Calculated properties

At the LAK on r²SCAN geometries level, an O atom (neighbours Ga at 1.92 Å (which has 4 O), Zn at 1.97 Å (4 O), Zn at 2.01 Å (4 O), In at 2.26 Å (6 O); 2.45 Å from the defect) at an O vacancy holding one H (charge -1; as H on metal; the missing O was bonded to 1 In and 2 Zn; nearest metals Zn at 1.2 Å, In at 1.9 Å, Zn at 2.1 Å, Ga at 3.1 Å and Zn at 3.7 Å) in amorphous InGaZnO4 of low density (5.53 g/cm³) (remark: such values missed their lab check; a learned potential made the glass; metals trap two of the electrons, and in HSE06 such forms are almost never as stable as charge +1; includes a lasting rearrangement of the glass) shows a quadrupole coupling C_Q of ¹⁷O of 2.48 MHz and a field-gradient asymmetry η of 0.30.